antiparallel bilayer of CdI2-type PbCl2 sliding from AbC AcB to AbC BaC stacking, stacking order: bottom → top, anions: uppercase
functional: optB86b-vdW
remark: not checked against measurements
shear domain wall energy (Frenkel-Kontorova model): 0.436 eV/nm
tensile domain wall energy (Frenkel-Kontorova model): 0.716 eV/nm
tensile DW width (FK model): 3.08 nm